{"compound": "CaCo4Sb12", "space_group": "Im-3", "method": "r²SCAN", "volume per atom [A^3/atom]": 22.5}
{"compound": "orthorhombic FeIr2", "space_group": "Cmcm, #63", "method": "r²SCAN", "DOS at the Fermi level [per eV per atom]": 0.86}
{"compound": "monoclinic CaAu2(SO4)4", "space_group": "C2/m, #12", "method": "r²SCAN", "first-neighbor distance r(S–O) [Å]": 1.44, "first-neighbor distance r(Au–O) [Å]": 2.00, "first-neighbor distance r(Ca–O) [Å]": 2.44}
{"compound": "tetragonal NaLi3SiO4", "space_group": "I4_1/a, #88", "method": "HSE", "theoretical minimum direct band gap [eV]": 6.51, "theoretical band gap with SOC [eV]": 6.47}
{"compound": "HfAu3", "space_group": "Pmmn", "method": "r²SCAN", "remark": "metallic, and in good metals electrons carry most of the heat", "κe (Wiedemann–Franz, 300 K) [W/mK]": 35, "ratio of bulk modulus to shear modulus": 3.20, "longitudinal sound velocity vL [km s⁻¹]": 3.66, "transverse elastic wave velocity vt [km s⁻¹]": 1.72, "Debye sound velocity vD [km s⁻¹]": 1.93, "ΘD [K]": 220, "amorphous limit of the lattice thermal conductivity [W/mK]": 0.58}
{"compound": "monoclinic CsRbMoO4", "space_group": "P2_1/m, #11", "method": "r²SCAN", "mean atoms-in-molecules (AIM) basin volume for Cs [Å3]": 35.4, "mean atoms-in-molecules (AIM) basin volume for Rb [Å3]": 26.0, "mean atoms-in-molecules (AIM) basin volume for Mo [Å3]": 11.4, "mean atoms-in-molecules (AIM) basin volume for O [Å3]": 19.4}
{"compound": "triclinic Co2P2O7 (cobalt(II) pyrophosphate)", "space_group": "P-1, #2", "method": "r²SCAN+U", "heat of formation [eV per atom]": -2.12}
{"compound": "orthorhombic BaSr2NbO5", "space_group": "Immm, #71", "method": "HSE", "largest sphere-integrated Nb moment magnitude [μB]": 0.41}
{"compound": "hexagonal Ca7H12Br2", "space_group": "P-6, #174", "method": "r²SCAN", "theoretical bandgap [eV]": 4.09}
{"compound": "tetragonal CaPaAsO2", "space_group": "I4mm, #107", "method": "r²SCAN", "E(VB) − E(VB−1) [eV]": 0.00}
{"compound": "monoclinic CuV2Se4", "space_group": "Pm, #6", "method": "r²SCAN", "DOS at the Fermi level [per eV per atom]": 0.45}
{"compound": "monoclinic Tl2PbHgCl4", "space_group": "C2/m, #12", "method": "r²SCAN + spin-orbit coupling", "spin-orbit-induced spin splitting in the valence band [meV]": 0.00, "valence-band linear Rashba/Dresselhaus spin-splitting coefficient [eV Å]": 0.00, "conduction band spin-splitting energy [meV]": 0.00, "linear spin-splitting coefficient of the conduction band [eV Å]": 0.00}